DFT results

Q: What does vdW-DF3-opt2 give for triclinic TaW3S7Te (space group #1) (remark: doubtful)?
A: The density of states within about 0.4 eV of the Fermi level is 0.281 states/eV per atom.

Q: What does r²SCAN+D3(BJ)-ATM give for a P atom occupying a S lattice site (site 5 of 7) in monoclinic TaW3S7Se (space group #6) (on 1 of 28 sublattice sites)?
A: The density of states within about 0.4 eV of the Fermi level is 0.244 states/eV per atom.

Task: estimate the HISS result for trigonal ZrTa3Al2C2 (zirconium tantalum aluminum carbide) (space group #156).
Answer: density of states within about 0.2 eV of the Fermi level 0.270 states/eV per atom

Q: What does SG4 give for a Sb atom occupying a Bi lattice site in tetragonal intermetallic Ga3Bi (space group #99) (on 1 of 8 sublattice sites) (remark: doubtful: it includes the strain energy of another functional's geometry)?
A: The substitution energy is 0.00 eV.

Q: What does LDA give for a neutral vacancy on the In sublattice (next to 2 As and 2 P) in orthorhombic In3Ga3P4As2 (space group #25) (vs. pure elements, 24 atoms/cell) (remark: doubtful: it includes the strain energy of another functional's geometry)?
A: The defect formation energy is 2.68 eV.

Task: estimate the r²SCAN+SOC result for the (10-10) surface of hexagonal intermetallic CaHgSn (space group #186) (thickness t = 16.6 Å).
Answer: density of states within about 0.2 eV of the Fermi level 0.309 states/eV per atom

Task: estimate the HSEsol result for the (10-11) surface of rhombohedral intermetallic La3Y2 (space group #166) (thickness t = 9.3 Å).
Answer: work function 3.13 eV

Task: estimate the PBEsol result for a Zn atom occupying a Cu lattice site in trigonal intermetallic Rh2Cu (space group #164) (on 1 of 9 sublattice sites).
Answer: density of states within about 0.4 eV of the Fermi level 1.165 states/eV per atom

Task: estimate the PBEsol result for SrZn3 (space group Pmmn).
Answer: density of states within about 0.2 eV of the Fermi level 0.498 states/eV per atom, shear modulus (Hill average) 24.50 GPa, Young's modulus (Hill average) 62.45 GPa, Poisson's ratio (Hill average) 0.274, longitudinal speed of sound in a polycrystal 3.785 km/s and transverse speed of sound in a polycrystal 2.111 km/s

Task: estimate the HSEsol result for triclinic CsLiCdO2 (cesium lithium cadmium oxide) (space group #2) (remark: doubtful).
Answer: hole mass (harmonic mean over directions) 2.160 m_e

Task: estimate the HSE06 result for the (10-10) surface of rhombohedral intermetallic Sc4AgIn2Ga (space group #166) (thickness t = 5.6 Å).
Answer: calculated band gap 0.00 eV

Q: What does PBEsol give for monoclinic W2Nb2VCr3C6 (space group #6)?
A: The density of states within about 0.4 eV of the Fermi level is 0.652 states/eV per atom.

Q: What does PBEsol give for a Zn atom occupying a Hg lattice site in tetragonal Pd5HgP (palladium mercury phosphide) (space group #123) (on 1 of 4 sublattice sites)?
A: The density of states within about 0.4 eV of the Fermi level is 0.428 states/eV per atom.

Task: estimate the r2SCAN result for a Cr atom occupying a Ni lattice site in Ni2SiO4 spinel (on 1 of 16 sublattice sites).
Answer: lattice constant a 8.051 Å, mean distance from the doped site to its 6 nearest neighbours 2.006 Å and change in volume per atom 0.337 %

Task: estimate the PBEsol result for the (001) surface of orthorhombic intermetallic Ti6TaCo5 (space group #71) (thickness t = 6.3 Å).
Answer: density of states within about 0.2 eV of the Fermi level 1.080 states/eV per atom and largest spin moment on one atom 0.000 μB

Q: What does HSEsol give for hexagonal intermetallic LaZnSn (space group #194)?
A: The density of states within about 0.4 eV of the Fermi level is 0.182 states/eV per atom.

Task: estimate the r2SCAN result for monoclinic InAl5Sb5As (space group #6).
Answer: volume 29.3 Å³ per atom

Task: estimate the PBEsol result for the (10-10) surface of trigonal intermetallic Sc3RuPt2 (space group #164) (thickness t = 15.8 Å).
Answer: work function 3.63 eV

Q: What does r2SCAN give for the (0001) surface of trigonal intermetallic Rh2In3 (space group #164) (thickness t = 16.4 Å)?
A: The mean distance to the nearest neighbour is 2.725 Å, the distance between the film's outermost nuclei is 14.81 Å and the shortest distance between two atoms is 2.714 Å.

Task: estimate the TASK result for the (10-10) surface of trigonal BaZrNb2O8 (barium zirconium niobium oxide) (space group #164) (thickness t = 5.1 Å).
Answer: ionization potential 6.09 eV

Q: What does r²SCAN+rVV10 give for a two-dimensional crystal of rhombohedral Mg2SeI2 (space group #166) (3-layer-thick film)?
A: The calculated smallest direct gap is 3.669 eV.

Task: estimate the PBEsol result for Hf substituting for Ga (site 1 of 2) in GaSe (space group P-6m2) (1 in 16) (remark: doubtful: it includes the strain energy of another functional's geometry).
Answer: substitution energy 0.80 eV

Q: What does PBEsol give for a neutral vacancy on the Ni sublattice (site 1 of 3) in orthorhombic intermetallic CrRh2Ni5 (space group #55) (supercell size: 32 atoms)?
A: The density of states within about 0.4 eV of the Fermi level is 1.480 states/eV per atom, the spin polarisation near the Fermi level is -17.82 % and the largest spin moment on one atom is 0.893 μB.

Task: estimate the PBEsol+DMFT result for BaNiAuP (space group P4/nmm).
Answer: largest lasting moment of a d shell in the paramagnet 0.081 μB, largest instantaneous moment of a d shell 0.992 μB and mass enhancement of the quasiparticles 1.159